First-principles data

the second intermediate in the aqueous cleavage of the Si-N bond of Si(NHSiH3)(NH2)2-NH2 (a cluster model of silicon nitride) by OH⁻, 3 further explicit waters, etchant at 1 mol/L, associative path; at this point: adduct / ωB97M-V/SMD//B3LYP-D4 / Wiberg bond index of the Si–N bond to the leaving group 0.39 / IAO net charge q(Si) of the central atom 1.71 e / IAO charge on the leaving N -0.78 e / WBI(Si–O, new bond) 0.56
a-Ga-Zn-O (cation ratio Ga:Zn = 1:1), Ga atom (bonded to 5 O; 3.24 Å from the defect) at interstitial H (charge -1; as H on metal; nearest metals Ga at 1.6 Å, Zn at 2.4 Å, Ga at 3.0 Å, Ga at 3.2 Å and Zn at 3.3 Å) / r²SCAN (remark: such values missed their lab check; a learned potential made the glass; usually not the lowest form at this charge) / gallium-71 quadrupolar coupling C_Q 23.7 MHz / EFG asymmetry parameter η 0.48